h-BN, O substituting for N paired with a missing B atom (O_N–v_B), at the measured lattice, charge -1, spin 1/2, about C2v symmetry by r2SCAN on HSE06 geometries -> total boron spin population 0.01 electrons, total nitrogen spin population 0.99 electrons, total oxygen spin population 0.00 electrons
3C-SiC (space group F-43m), Pt on Si's site, net spin 0 μB at charge +2 and 1 μB at charge +1 by hybrid DFT (HSE06) (remark: the same atoms are lower as another defect; such values missed their lab check) -> relaxation energy in charge state +2, from the equilibrium geometry of charge state +1 0.28 eV, Huang-Rhys parameter for charge state +2, from the relaxed geometry of charge state +1 4.4, effective phonon energy at charge +2, +2/+1 configuration coordinate 55 meV, relaxation energy in charge state +1, from the equilibrium geometry of charge state +2 0.30 eV, Huang-Rhys parameter for charge state +1, from the relaxed geometry of charge state +2 4.4, effective phonon energy at charge +1, +2/+1 configuration coordinate 58 meV
solid Sn(PMe3)2Cl4, molecular crystal, space group P21/c, 2 formula units per primitive cell by rev-vdW-DF2 (remark: this method missed its lab check on differences between like compounds; melting and decomposition are ignored; this method overstates metal-organics' vapor pressures, on average over tenfold; a very soft mode may overstate the entropy and pressure; this functional's sublimation energies depend on the pseudopotentials) -> log10 vapour pressure (Pa) at 200 °C 0.4, log10 vapour pressure (Pa) at 250 °C 1.9
gaseous Mo(CO)4(OH2), name: aquatetracarbonylmolybdenum by binary-encounter-Bethe (BEB) theory on G0W0 levels//ωB97X-D3(BJ) (remark: not checked against measurements) -> electron-impact ionisation rate coefficient for Maxwellian electrons at kT = 2 eV 1.4e-15 m³/s, electron-impact ionisation rate coefficient for Maxwellian electrons at kT = 3 eV 7.1e-15 m³/s, electron-impact ionisation rate coefficient for Maxwellian electrons at kT = 5 eV 3.4e-14 m³/s, electron-impact ionisation rate coefficient for Maxwellian electrons at kT = 10 eV 1.5e-13 m³/s
amorphous In-Ga-Zn-O (In:Ga:Zn = 2:1:3), O atom (bonded to 3 In at 2.05 to 2.14 Å), defect-free, quenched sample 7 by DFT (r2SCAN) (remark: such values missed their lab check; a learned potential made the glass) -> ¹⁷O NMR quadrupolar coupling parameter C_Q 3.49 MHz, quadrupolar asymmetry parameter ηQ 0.57
monoclinic ZrO2 (space group P21/c), F substituting for O paired with N substituting for O (F_O–N_O), charge -1, spin 1/2, on the O site with 4 Zr at a mean 2.21 Å and the O site with 3 Zr at a mean 2.09 Å, about C1 symmetry, nucleus: Zr with 7 O at 2.05 to 2.30 Å, 3.3 Å from the atom with the most spin by hybrid DFT (HSE06) (remark: hardly checked against measurements for such a metal; much of the isotropic part may be the PAW potential's error; the isotropic part is numerically unsure by about 3 MHz; the orbital term is left out, and may be large; the isotropic part lacks core polarization) -> ⁹¹Zr hyperfine interaction tensor eigenvalue closest to zero 9.48 MHz, ⁹¹Zr principal hyperfine coupling constant of intermediate magnitude 13.6 MHz, ⁹¹Zr principal hyperfine coupling constant of largest magnitude 16.5 MHz
Fe (space group Im-3m), decohesion at a (100) layer of interstitial hydrogen atoms, 3.22 H per nm² or 1 per 4 primitive cells of the plane, neutral cell, cut between atomic planes 1.39 Å apart by RPBE on rescaled PBEsol geometries -> relaxed ΔW_sep per H atom (bulk-to-surface E_seg, negative if embrittling) -0.47 eV, change in relaxed work of separation ΔW_sep/W_sep,0 relative to the pure crystal -5.2 %
bare β-Si3N4(10-10), surface N atom (bonded to 4 Si; 1.9 Å below the adsorbate-free surface's top heavy atom; one of 2 alike) beside reacted AlCl3 (split into AlCl (on N) and 2 × Cl (on Si)), coverage 0.76 per nm² by HSE06 ΔSCF on r2SCAN+rVV10 geometries (remark: its lab check passed, but had no case like this; other products may be lower) -> N 1s core ionization energy (relative to the vacuum level of the surface with no adsorbate, calibrated using one experimental peak) 403.99 eV, nitrogen 1s core-electron binding energy shift (ΔCEBE) from the same level in the substrate 0.40 eV
elementary step Al(N(CH3)2)3(ads) → Al(N(CH3)2)2(ads) + N(CH3)2(ads) on O-precovered RuAl(100) (Al termination, 16.1 O nm⁻²), 1.61 nm² cell by harmonic transition-state theory on rev-vdW-DF2 (remark: this method missed its lab check on clean surfaces' barriers; the surface itself rearranges; the layer rearranges into a lower form than its reference; counts from the reactant's rearranged layer; the top may be too high, as its layer is in a higher form than the reactant's; may include a further rebuilding of the surface; only an estimate, as no saddle converged; may be too fast, as any rise to the separated fragments isn't counted) -> log10 of the forward rate constant in s⁻¹ at 200 °C -3.8, log10 of the forward rate constant in s⁻¹ at 300 °C -0.7, log10 of the forward rate constant in s⁻¹ at 400 °C 1.4
amorphous Ga-Zn oxide (Ga:Zn = 1:1), Ga atom (bonded to 4 O; 2.59 Å from the defect) at interstitial H (charge +1; as a hydroxyl; nearest metals Ga at 2.4 Å, Ga at 2.5 Å, Ga at 2.6 Å, Zn at 2.9 Å and Zn at 3.1 Å) by LAK on r2SCAN geometries (remark: such values missed their lab check; a learned potential made the glass; includes a lasting rearrangement of the glass) -> ⁷¹Ga quadrupole coupling constant (C_Q) -15.0 MHz
amorphous In-Ga-Zn-O (In:Ga:Zn = 1:3:2), O atom (bonded to 1 In and 2 Ga; 3.78 Å from the defect) at interstitial H (charge -1; as H on metal; nearest metals In at 1.9 Å, Ga at 1.9 Å, Zn at 2.0 Å, Ga at 3.1 Å and Ga at 3.3 Å) by DFT (r2SCAN) (remark: such values missed their lab check; a learned potential made the glass; usually not the lowest form at this charge) -> ¹⁷O NMR quadrupolar coupling parameter C_Q 5.25 MHz, quadrupolar asymmetry parameter ηQ 0.17
amorphous In-Ga-Zn oxide (In:Ga:Zn = 1:3:6), O atom (bonded to 1 In, 1 Ga and 1 Zn; 2.68 Å from the defect) at an O vacancy (charge +2; the missing O was bonded to 1 Ga and 3 Zn; nearest metals Zn at 2.0 Å, Zn at 2.5 Å, Zn at 2.8 Å, Zn at 2.8 Å and Ga at 3.0 Å) by LAK on r2SCAN geometries (remark: such values missed their lab check; a learned potential made the glass; includes a lasting rearrangement of the glass) -> ¹⁷O NMR quadrupolar coupling parameter C_Q 6.08 MHz
Hf (space group P63/mmc), Ni_i diffusion by PBEsol on r2SCAN geometries (remark: not checked against measurements; a lower path may be missing; activation energies built on it missed their lab check) -> diffusion barrier along [001] 0.36 eV, upper bound on the 3D migration barrier 0.40 eV
amorphous In-Ga-Zn-O (In:Ga:Zn = 1:2:1), O atom (neighbours Ga at 1.78 Å (which has 4 O), Ga at 1.80 Å (4 O); 3.77 Å from the defect) at an O vacancy (charge 0; the missing O was bonded to 1 In and 2 Ga; nearest metals Ga at 1.4 Å, Ga at 1.5 Å, In at 3.3 Å, In at 3.4 Å and Ga at 3.5 Å) by LAK ΔSCF on r2SCAN geometries (remark: not checked against measurements; a learned potential made the glass; includes a lasting rearrangement of the glass) -> ΔEB(O 1s) with respect to the pristine-film O average -0.47 eV
alpha-quartz SiO2 (space group P3221), Ga substituting for Si paired with a Cu interstitial (Ga_Si–Cu_i), charge +1, spin 1/2, about C1 symmetry, nucleus: O with 2 Si at 1.68 Å and 1 Cu at 1.93 Å, 1.93 Å from the atom with the most spin by hybrid DFT (HSE06) -> p-projected spin magnetization within the atom's PAW sphere 0.027 electrons
organosilicate glass (SiCOH) with 25% of the bridging O atoms replaced by CH2 (Si32C16O48H32 supercell), reaction Si-C + H2S → Si-SH + H-C of one molecule with one Si-C bond, at one 1.87 Å bond picked for a low transition state, with the attacked Si bonded to 2 O and 2 C, and the leaving C to 2 H and 2 Si at angles of 109°, 110° and 111° to the bond by transition-state theory on r2SCAN+rVV10 (remark: not checked against measurements; the glass is a bond-switching model; may be several orders of magnitude too high; no tunnelling or back reaction) -> log10 of the rate constant in s⁻¹ from the pre-reaction complex at 25 °C -28.3, decadic logarithm of the rate in s⁻¹, normalised per bond, with the dissolved molecules in equilibrium with 1 bar of gas at 25 °C -28.3